Computed values

Calculations on HgMgS4Te4Zn6 (space group Pm, no. 6) with DFT-PBEsol yield a ρ_calc of 5.296 g/cm^3, an average nearest-neighbour interatomic distance of 2.449 Å, a length of lattice vector a of 7.057 Å, a length of lattice vector b of 4.086 Å, a length of lattice vector c of 13.86 Å and a lattice angle β of the conventional cell of 99.82 °.